Q: What does ωB97X-D3(BJ) give for the gas-phase ligand exchange VOCl3 + SiH3N(CH3)2 → VO(N(CH3)2)Cl2 + SiH3Cl?
A: The V-Cl distance (reacting bond in the first reactant) is 2.12 Å, the V-Cl Mayer bond order (reacting bond in the first reactant) is 1.12, the Hirshfeld charge on the V in the first reactant is 0.45 e, the Si-N distance (reacting bond in the second reactant) is 1.72 Å, the Si-N Mayer bond order (reacting bond in the second reactant) is 1.11 and the Hirshfeld charge on the Si in the second reactant is 0.34 e.

Q: What does rev-vdW-DF2 give for SiH2I adsorbed on Si-terminated tetragonal MoSi2(112) precovered with 2.4 (CH3)3CN per nm² (1.65 nm² cell)?
A: The shortest bond from adsorbate Si to surface Si is 2.38 Å, the Si-H bond length within the adsorbate is 1.50 Å and the Si-I bond length within the adsorbate is 2.52 Å.

Task: estimate the transition-state theory on r²SCAN+rVV10 result for the reaction O-InMe(dmp)* + NH3 → O-In(NH2)(dmp)* + CH4 (co-reactant's ligand exchange; following O-H* + InMe2(dmp) → O-InMe(dmp)* + CH4; the grafted In is bonded to one O of the surface; dmp = 3-dimethylaminopropyl) on α-cristobalite SiO2(101) with a single-silanol density of 4.9 nm⁻² (cell area 1.63 nm²) (remark: this method missed its lab check on barriers; a higher saddle may lie on the way).
Answer: log10 of the rate of crossing the barrier in s⁻¹ (from the gas at 1 Torr, per free site, 100 °C) -5.1, log10 of the rate of crossing the barrier in s⁻¹ (from the gas at 1 Torr, per free site, 200 °C) -3.6, log10 of the rate of crossing the barrier in s⁻¹ (from the gas at 1 Torr, per free site, 300 °C) -2.6, log10 of the rate of crossing the barrier in s⁻¹ (from the gas at 1 Torr, per free site, 400 °C) -1.9, log10 of the rate constant of crossing the barrier in s⁻¹ (from the adsorbed state, 100 °C) -3.6 and log10 of the rate constant of crossing the barrier in s⁻¹ (from the adsorbed state, 200 °C) -0.3

Task: estimate the HSE06 result for P in an interstitial position (P_{i}) in stibnite Sb2S3 (Pnma, No. 62) (remark: a lower state may be missing; an unsure finite-size correction; this method missed its lab check).
Answer: transition level above valence band (+5/+3) 0.67 eV and transition level below conduction band (+5/+3) 1.17 eV